Computed values

Formula  Symmetry  Theory  Formation energy [eV/atom]
La2O6SrTi  R-3  DFT (r2SCAN)  -3.52
Fe2Ni5Pd  Pmmm  DFT (PBEsol)  -0.06